Computed values

| formula | symmetry | case | functional | remark | result |
|---|---|---|---|---|---|
| O6RuSr2Ta | P4/mmm | ε_[110] = +2.25%, uniaxial | SevenNet-l3i5 (machine-learned potential) | - | V/N 13.2 Å³ per atom |
| thiospinel Cr2MgS4 | - | cell parameters taken from CdCr2S4 | r2SCAN meta-GGA | - | calculated electronic band gap 1.62 eV |
| NbMoNi6 | P-6m2 | - | MACE-MPA-0 (machine-learned potential) | - | heat of formation -0.16 eV per atom |
| ordered Sn0.5Ge0.5 | P63mc | at 4.5 GPa | r2SCAN meta-GGA | doubtful: it includes the strain energy of another functional's geometry | enthalpy difference with respect to the zincblende (ZB) structure 17.33 meV atom⁻¹ |